Computed values

We ran scalar-relativistic Hartree-Fock on the Si–Ga pair (neutral atoms, isolated) (lowest state found, head-on (180° c.m. scattering), c.m. energies) (remark: not checked against measurements) and found that its distance of closest approach (at 1000 eV) is 0.4732 Å and its distance of closest approach (at 3000 eV) is 0.3154 Å. We ran scalar-relativistic Hartree-Fock on an isolated pair of neutral Li and Zn atoms (lowest electronic state found, head-on collision, by centre-of-mass energy) (remark: not checked against measurements) and found that its distance of closest approach (at 1000 eV) is 0.2658 Å and its distance of closest approach (at 3000 eV) is 0.1576 Å.